Calculated properties

Crystal; Method; Remark; Result
homogeneous gas reaction in which B(CH3)3 and GeH4 swap ligands to yield BH(CH3)2 and GeH3CH3; CCSD(T)//ωB97X-D3(BJ); "not checked against measurements; its basis overbinds saddles with such heavy atoms, so the barrier is probably too low"; enthalpy barrier at 298 K with respect to the free reactants on the singlet potential energy surface 136.4 kJ/mol
gas-phase silylation Ni(CH2CHCH2)Cp + Si2Cl6 → Ni(SiCl3)Cp + SiCl3CH2CHCH2; PBE0-D3(BJ)//ωB97X-D3(BJ); "not checked against measurements; a far lower saddle may exist"; enthalpy of activation at 298 K (triplet pathway, from separated reactants) 84.4 kJ/mol
the gas-phase ligand exchange TiH3I + SiH4 → TiH4 + SiH3I; PW6B95-D3(BJ)//ωB97X-D3(BJ); "not checked against measurements; the saddle lies below the separated products"; enthalpy barrier at 298 K with respect to the free reactants on the singlet potential energy surface 63.4 kJ/mol
the gas-phase ligand exchange SiF3CH3 + Al(CH3)3 → SiF2(CH3)2 + Al(CH3)2F; PW6B95-D3(BJ)//ωB97X-D3(BJ); not checked against measurements; enthalpy barrier at 298 K with respect to the free reactants on the singlet potential energy surface 41.6 kJ/mol
abstraction reaction RhH(CO)4 + O → Rh(CO)4 + OH in the gas phase; PW6B95-D3(BJ)//ωB97X-D3(BJ); "the same calculation in ωB97M-V missed its lab check on activation energies; a lower saddle may exist"; enthalpy of activation at 298 K (triplet pathway, from separated reactants) -9.0 kJ/mol
the gas-phase protolysis MoCl3I + HI → MoCl2I2 + HCl; CCSD(T)//ωB97X-D3(BJ); "the same calculation in ωB97M-V missed its lab check on activation energies; part of the path wasn't followed, so the barrier may be higher; its basis overbinds saddles with such heavy atoms, so the barrier is probably too low"; enthalpy of activation at 298 K (triplet pathway, from separated reactants) 37.1 kJ/mol
insertion SiH2Cl2(g) + GeH2(g) → GeH3SiHCl2(g); CCSD(T)//ωB97X-D3(BJ); "the same calculation in ωB97M-V missed its lab check on activation energies; a lower saddle may exist; its basis overbinds saddles with such heavy atoms, so the barrier is probably too low"; enthalpy barrier at 298 K with respect to the free reactants on the singlet potential energy surface -17.5 kJ/mol
homogeneous gas reaction in which SiF3CH2CH3 and Zn(C2H5)2 swap ligands to yield SiF2(CH2CH3)2 and Zn(C2H5)F; ωB97M-V//ωB97X-D3(BJ); not checked against measurements; enthalpy barrier at 298 K with respect to the free reactants on the singlet potential energy surface 97.4 kJ/mol
homogeneous gas-phase silylation step GeH4 + SiH2Cl2 → GeH3SiHCl2 + H2; CCSD(T)//ωB97X-D3(BJ); "not checked against measurements; its basis overbinds saddles with such heavy atoms, so the barrier is probably too low"; enthalpy barrier at 298 K with respect to the free reactants on the singlet potential energy surface 271.0 kJ/mol
protonolysis reaction MoI4(g) + HCl(g) → MoClI3(g) + HI(g); CCSD(T)//ωB97X-D3(BJ); "the same calculation in ωB97M-V missed its lab check on activation energies; part of the path wasn't followed, so the barrier may be higher; its basis overbinds saddles with such heavy atoms, so the barrier is probably too low"; enthalpy of activation at 298 K (triplet pathway, from separated reactants) 46.2 kJ/mol